Computed values

wurtzite CoO(0001) with 5.7 bridging OH per nm² (a model of cobalt's native oxide) versus methylated amorphous SiO2 (a model of SiOCH), with 2.8 Si-CH3 and 1.4 OH per nm², initial uptake of bis(ethylcyclopentadienyl)ruthenium after the inhibitor butanethiol (100 Pa; a full layer wherever it stays), gas-phase precursor at a pressure of 10 Pa by transition-state theory on HSE06-D3(BJ)//r²SCAN+rVV10 (no better than guessing on published processes) (remark: r2SCAN+rVV10 missed its lab check on sticking probabilities; first steps on ideal surfaces, not a film's selectivity; one patch of a glass that a learned potential made; the slab may have a lower form; this approach missed its lab check on selectivity; uptake on SiOCH may be too high; uptake on oxidised Co may be too low) → log10 of the uptake rate on oxidised Co over that on SiOCH at 250 °C -47.3, log10 of the uptake rate on oxidised Co over that on SiOCH at 350 °C -40.5